Task: estimate the r2SCAN+rVV10 result for (Y,V)-codoped HfO2 in the non-polar Pbcn phase, with Y on 3.12% and V on 3.12% of cation sites (fully relaxed Hf30YVO64 supercell, one special quasi-random structure).
Answer: average Bader charge of Y 2.26 e, average Bader charge of Hf 2.74 e, average Bader charge of V 2.39 e and average Bader charge of O -1.36 e

Task: estimate the r²SCAN result for a near-interface interstitial O atom in the Al2O3-on-Al0.25Ga0.75N(0001) stack (5.9 Å into the Al0.25Ga0.75N from interface 1, the Ga face, (0001), of Al0.25Ga0.75N against Al2O3, bonded to 1 Al + 3 Ga at charge +2, bonded to 1 Al + 2 Ga at charge -2) (remark: one site in one model; shallow levels aren't counted; includes a wider rearrangement of the stack; the defect moves or rebonds away from this site; its depth differs with its charge).
Answer: equilibrium trap charge state with the Fermi level at Ev of Al0.25Ga0.75N 2 e and equilibrium charge state with EF at the conduction band edge of Al0.25Ga0.75N -2 e

Q: What does HSE06 give for the F-decorated V_O near the interface of Al-doped HfO2/SiO2 on Si(001) (0.5 Å into the amorphous SiO2 from interface 2, the first interface of SiO2 with HfO2) (remark: one site in one model)?
A: The M_tot (spin) for charge state 0 is 1 μB, the shortest bond length of the F atom, to Si, charge state 0 is 1.600 Å, the intrinsic atomic orbital charge, F atom, q = 0 is -0.52 e and the maximum on-site spin moment from Hirshfeld partitioning, on Si, charge state 0 is 0.61 μB.

Q: What does r2SCAN with semicore states give for an In atom (bonded to 6 O at 2.08 to 2.30 Å) in amorphous In-Ga-O with In:Ga = 1:1 (pristine, quenched model 6) (remark: such values missed their lab check, which had only other elements; a learned potential made the glass)?
A: The C_Q(¹¹⁵In) is 282 MHz.

Q: What does r2SCAN+rVV10//rev-vdW-DF2 give for the bond-breaking step CH3CH2OH* → CH3CH2O* + hydrogen adatom on molybdenum (110) with a preadsorbed CH2CHCH2 density of 2.7 nm⁻² (1.12 nm² surface supercell) (remark: the same calculation in rev-vdW-DF2 missed its lab check on clean surfaces' barriers; any barrier to entering the layer is left out)?
A: The TS energy vs. gas-phase reactant is -0.56 eV.

Task: estimate the ωB97M-V/SMD//B3LYP-D4 result for the first transition state in the aqueous oxidation of the Si-H bond of Si(SiH3)F2-H (a cluster model of silicon) by H2SO5 (3 further explicit waters, etchant at 1 mol/L, its parts already together, multistep oxidation; at this point: Si-O forms and H transfer).
Answer: Si–H(leaving group) Wiberg bond index 0.84, IAO partial charge of the central Si 1.31 e, IAO charge q(H) of the leaving atom -0.21 e and Wiberg index for the partially formed Si-O bond 0.37

Q: What does TASK give for Si on C's site near the interface of nitrided SiO2 on the polar faces of 4H-SiC (3.1 Å into the 4H-SiC from interface 2, the C face, (000-1), of 4H-SiC against nitrided SiO2, at a site bonded to 4 Si) (remark: one site in one model; the same calculation in HSE06 missed its lab check)?
A: The defect level (0/-2) above EV of 4H-SiC is 2.02 eV.

Task: estimate the r²SCAN result for an O atom (bonded to 4 Zn; 3.30 Å from the defect) at an O vacancy (charge 0; the missing O was bonded to 4 Zn; nearest metals Zn at 1.5 Å, Zn at 1.5 Å, Zn at 1.9 Å, Zn at 2.4 Å and Zn at 3.4 Å) in amorphous Ga-Zn-O with Ga:Zn = 1:5 (remark: such values missed their lab check; a learned potential made the glass).
Answer: ¹⁷O quadrupole coupling C_Q (eQV_zz/h) 2.49 MHz and η (EFG) 0.36

Task: estimate the PBEsol result for a symmetric Σ9 (221)[1-10] tilt boundary with Ru-for-Ni substitution in NiAl (CsCl prototype) (solute coverage of 1.35 nm⁻²) (remark: not checked against measurements; a lower structure may exist; the solute's site lies off the boundary plane).
Answer: energy of segregation from the same kind of site in bulk NiAl to the most stable site (negative if bound) 0.07 eV

Q: What does CCSD(T)//ωB97X-D3(BJ) give for gaseous Ti(OtBu) (name: (tert-butoxo)titanium) (remark: not checked against measurements; a ground state's spin is unsure; spin-contaminated; this method's vertical and adiabatic electronic energies are in an impossible order, so at least one is poor)?
A: The VIE is 6.06 eV and the adiabatic ionization potential with rearrangement of the cation is 6.19 eV.

Q: What does PBEsol give for Pca2₁ ZrO2 with Sc on 6.25% and W on 3.12% of the cation sites (at zero stress, one Zr29Sc2WO64 SQS realization, spatially uniform switching, roles of polar and spacer layers exchanged) (remark: not checked against measurements; another path to the same state is lower)?
A: The energy barrier for polarization reversal is 90.4 meV per formula unit.

Task: estimate the r²SCAN result for La on Hf's site next to a vacancy of O in HfSiO4 [I41/amd] (in its lowest form at each charge) (remark: not checked against measurements).
Answer: relaxation volume of the defect with charge -2, electron chemical potential at the VBM 14.4 Å³ and relaxation volume for q = -2, EF at the CBM 6.5 Å³

Q: What does r²SCAN give for a Zn atom (bonded to 4 O; 2.65 Å from the defect) at an O vacancy (charge 0; the missing O was bonded to 1 Ga and 3 Zn; nearest metals Zn at 1.5 Å, Ga at 1.6 Å, Zn at 2.0 Å, Zn at 2.7 Å and Zn at 3.5 Å) in a-In–Ga–Zn–O with cation ratio In:Ga:Zn = 1:3:6 (remark: not checked against measurements; a learned potential made the glass; with the core hole its sign may differ)?
A: The Zn 1s XPS binding energy shift (initial-state approximation) referenced to the mean of all Zn sites in the defect-free film is 0.54 eV and the defect-induced initial-state shift in the Zn 1s binding energy of the same atom is 0.29 eV.

Task: estimate the binary-encounter-Bethe (BEB) theory on G0W0 levels//ωB97X-D3(BJ) result for gaseous CF2ICF2I (name: tetrafluoro-1,2-diiodoethane) (remark: not checked against measurements).
Answer: total electron impact ionisation cross-section at 100 eV 16.9 Å², total electron impact ionisation cross-section at 200 eV 13.8 Å², total electron impact ionisation cross-section at 500 eV 8.43 Å² and total electron impact ionisation cross-section at 1000 eV 5.20 Å²

Task: estimate the transition-state theory on rev-vdW-DF2//r2SCAN+rVV10 result for the etch step (*N)2(*NH)SiH + HF(g) → (*N)2SiHF···*NH2 (HF adding across the Si-N back bond (to *NH)) on β-Si3N4(0001) with 6.0 Si-H and 6.0 NH per nm² (1.50 nm² supercell) (remark: r2SCAN+rVV10 missed its lab check on barriers).
Answer: log10 of the elementary-step rate per free surface site in s⁻¹ from the gas at p = 1 Torr and T = 25 °C -8.0, log10 of the elementary-step rate per free surface site in s⁻¹ from the gas at p = 1 Torr and T = 250 °C -3.6, log10 of the elementary-step rate per free surface site in s⁻¹ from the gas at p = 1 Torr and T = 600 °C -1.2, log10 of the rate constant in s⁻¹ for reaction from the adsorbed state at 25 °C -5.4, log10 of the rate constant in s⁻¹ for reaction from the adsorbed state at 250 °C 2.1 and log10 of the rate constant in s⁻¹ for reaction from the adsorbed state at 600 °C 6.1

Task: estimate the RPBE on r2SCAN geometries result for interstitial Re in W2C [P-31m] (remark: not checked against measurements).
Answer: dissolution energy of Re, referenced to bulk Re 6.13 eV

Q: What does finite-field PBEsol give for those unreacted O-H bonds that were held in place (5 per cell) around the step O-HfCl(OH)2* + H2O → O-Hf(OH)3* + HCl (earlier: HfCl4 binds at O-H and loses Cl as HCl, then H2O replaces the grafted group's Cl with OH, releasing HCl (twice)) on α-cristobalite SiO2(101) with 4.9 single silanols per nm² (1.6 nm² cell) (remark: not checked against measurements; the product may have lower forms; each bond is taken as a local mode)?
A: The total IR int. of their str. modes (after step, out-of-plane E-field) is 314 km/mol.

Q: What does RPBE give for a gallium dangling bond back-bonded to three nitrogen atoms near the interface of SiO2 on polar Al0.25Ga0.75N faces (0.6 Å into the Al0.25Ga0.75N from interface 1, the metal face, (0001), of Al0.25Ga0.75N against SiO2, total charge 0, reaction: among the atoms of Ga• + H2O, a step that breaks Ga-O and O-H and forms Al-O, Ga-H, Ga-O and Ga-O) (remark: one path at one site in one model; a more direct path may be much lower; may include a change elsewhere in the stack; the reactants have a lower arrangement; not checked against measurements)?
A: The forward energy barrier is 1.47 eV.

Task: estimate the r2SCAN+rVV10 result for a free-standing (111) film of 6 cation layers cut from monoclinic (P21/c) HfO2 (bare, doped with 1 Ti for Hf per 49 Å² cell, dopants in the outermost cation layer) (remark: not checked against measurements; the k-mesh can miss a band edge).
Answer: ionisation energy I for the face near the dopant sites 7.44 eV, ionization energy at the surface far from the dopants 7.18 eV, surface electron affinity on the side of the slab closer to the dopants 3.82 eV, surface electron affinity on the side of the slab furthest from the dopant atoms 3.56 eV and computed VBM–CBM gap (counting any surface states) 3.6 eV

Task: estimate the PBEsol ΔSCF on r2SCAN+rVV10 geometries result for an N atom (in C9H17HfN2O3; bonded to 2 C and Hf, and to Hf of the surface; one of 2 alike) of the adsorbed product of the step O-Hf(C5H5)(NMe2)2* + O3 → O-Hf(NMe2)2(C5H5O3)* (earlier: HfCp(NMe2)3 binds at O-H and loses NMe2 as HNMe2) on hydroxylated monoclinic HfO2(-111) surface (2.3 terminal OH/nm², 2.3 bridging OH/nm²) (areal coverage of 0.76 per square nanometer) (remark: not checked against measurements; the product may have lower forms).
Answer: N 1s binding-energy shift relative to gas-phase HfCp(NMe2)3 (N bonded to 2 C and Hf), averaged over 3 atoms of this kind 0.11 eV

Task: estimate the PBEsol on r2SCAN+rVV10 geometries result for a shorted metal-ferroelectric-metal structure of Pca2_1 HfO2(001) with Mo(110) as top and bottom electrodes (film thickness 8 cation planes, BCC Mo electrodes strained to the film, sharp interfaces, single domain, cubic fluorite reference for P) (remark: not checked against measurements).
Answer: out-of-plane electric field Ez inside the film (negative if antiparallel to P) 2.4 MV/cm

Q: What does ωB97X-D3(BJ) give for the reaction of GeCl4 with (CH3)3CNH2 to form GeCl3NHC(CH3)3 and HCl in the gas phase?
A: The length of the reacting Ge–Cl bond in the first reactant is 2.11 Å, the Mayer bond order of the reacting Ge-Cl bond in the first reactant is 1.12, the q(Ge) (Hirshfeld, reactant 1) is 0.42 e, the H–N bond length (reacting bond, second reactant) is 1.02 Å and the MBO of the reacting H–N bond in reactant 2 is 0.99.

Task: estimate the r²SCAN result for cleavage through a sheet of Te on Rh sites in the (111) plane of Rh [Fm-3m] (4.0 Te per nm² or 1 per 4 primitive cells of the plane, neutral cell, cut between atomic planes 2.19 Å apart) (remark: not checked against measurements).
Answer: change in rigid work of separation per Te atom relative to the pure crystal -1.84 eV, theoretical cohesive strength for rigid-block separation 25.6 GPa and relative change in cohesive strength (peak traction) vs. the pure crystal -25.8 %

Q: What does HSE06 on r2SCAN geometries give for a Zn atom (bonded to 4 O and 1 H; to 5 O without the defect; 2.15 Å from the defect) at an O vacancy holding one H (charge -1; as H on metal; the missing O was bonded to 2 In and 2 Zn; nearest metals Zn at 1.8 Å, In at 1.8 Å, Zn at 2.3 Å, In at 2.3 Å and Zn at 3.3 Å) in amorphous In-Zn oxide (In:Zn = 2:1) (remark: such values missed their lab check; a learned potential made the glass; the structure isn't a minimum in HSE06; it may ionize in a larger cell; metals trap two of the electrons, and in HSE06 such forms are almost never as stable as charge +1)?
A: The zinc-67 quadrupolar coupling C_Q is 24.8 MHz.

Task: estimate the HSE06 result for Nb on Zr's site next to interstitial O in monoclinic ZrO2 [P21/c] (charge -2, spin 1/2, about C1 symmetry, nucleus: Zr with 7 O at 2.05 to 2.38 Å, 3.42 Å from the atom with the most spin) (remark: hardly checked against measurements for such a metal; the isotropic part is numerically unsure by about 3 MHz; the isotropic part lacks core polarization).
Answer: isotropic ⁹¹Zr HFCC -5.65 MHz

Task: estimate the RPBE on r2SCAN geometries result for Pt_i migration in titanium disilicide [Cmcm] (b > c > a) (remark: not checked against measurements).
Answer: Em along [100] 2.48 eV, Em in the (010) plane 2.56 eV, upper bound on the migration barrier for three-dimensional diffusion 3.50 eV and dissolution energy of Pt at the rate-limiting saddle point (reference: bulk platinum) 3.59 eV

Q: What does r2SCAN + T-matrix and Boltzmann transport give for Bi replacing In in bixbyite diindium trioxide [Ia-3] (In(C2) site, q = +2, without phonon-carrier scattering) (remark: this method missed its lab check on dopants that give free carriers; the defect's scattering is probably a little low)?
A: The kL (300 K, defect conc. 1e17 cm⁻³) is 13.4 W m-1 K-1, the phonon thermal conductivity at room temperature and a defect density of 1 × 10¹⁸ cm⁻³ is 13.4 W m-1 K-1, the κL at room temperature with 1 × 10¹⁹ defects/cm³ is 13.3 W m-1 K-1, the κL at room temperature with 1 × 10²⁰ defects/cm³ is 12.3 W m-1 K-1 and the phononic thermal conductivity at room temperature with 1 × 10²¹ defects per cubic centimetre is 8.51 W m-1 K-1.

Task: estimate the r²SCAN result for an O atom (bonded to 3 In and 1 Ga; to 2 In and 1 Ga without the defect; 2.84 Å from the defect) at interstitial H (charge -1; as H on metal; nearest metals Zn at 1.7 Å, In at 1.9 Å, In at 2.7 Å, In at 3.3 Å and Ga at 3.3 Å) in amorphous In-Ga-Zn oxide (In:Ga:Zn = 5:1:3) (remark: such values missed their lab check; a learned potential made the glass; usually not the lowest form at this charge).
Answer: ¹⁷O quadrupole coupling C_Q (eQV_zz/h) 4.21 MHz and η (EFG) 0.72

Q: What does rev-vdW-DF2 give for an ordered monolayer of the carboxylic acid C19H38O2 (R-COOH → RCOO* + ½ H2, R = octadecyl) on bare RuAl(110) (5.32 molecules per nm², 2 per cell) (remark: not checked against measurements; r2SCAN+rVV10's magnetism here may be an artefact)?
A: The monolayer formation energy per molecule from the uncoated substrate and the vapor (negative values favorable) is -2.83 eV, the monolayer formation energy per unit area from the uncoated surface and the gas (negative if favourable) is -15.0 eV/nm² and the WF of the uncoated surface is 4.98 eV.

Task: estimate the TASK on r2SCAN+rVV10 geometries result for a shorted FeCAP made of (001)-oriented Pca21 Hf0.5Zr0.5O2 and (100)-oriented, oxygen-terminated RuO2 electrodes (8 cation planes thick, ordered alloy, rutile RuO2 strained to fit the film, abrupt single-domain model, polarization counted from cubic fluorite, with 1 O added for each outermost cation at its top interface, polarized toward the top interface) (remark: not checked against measurements; carriers spilled into the film in r2SCAN+rVV10, so barriers and fields reflect a pinned band edge, not the interface).
Answer: out-of-plane electric field Ez inside the film (negative if antiparallel to P) 9.3 MV/cm

Task: estimate the r2SCAN+rVV10 on r2SCAN geometries result for interstitial Ir in amorphous Zn2SiO4 (+3 charge state, Fermi level at the middle of the gap, averaged over supercells using the most stable site in each) (remark: not checked against measurements; a learned potential made the glass).
Answer: E_sol (ref. bulk Ir) 2.72 eV and incorporation energy relative to an isolated Ir atom -4.86 eV

Task: estimate the r²SCAN result for an In atom (bonded to 6 O; to 5 O without the defect; 4.00 Å from the defect) at an O vacancy holding two H (charge 0; as two H on metals; the missing O was bonded to 3 In and 1 Ga; nearest metals Ga at 1.8 Å, In at 2.3 Å, In at 2.4 Å, In at 2.5 Å and In at 3.6 Å) in a-In–Ga–Zn–O with cation ratio In:Ga:Zn = 10:1:1 (remark: not checked against measurements; a learned potential made the glass; includes a lasting rearrangement of the glass; with the core hole its sign may differ).
Answer: In 1s XPS binding energy shift (initial-state approximation) referenced to the mean of all In sites in the defect-free film 0.19 eV and defect-induced initial-state shift in the In 1s binding energy of the same atom 0.10 eV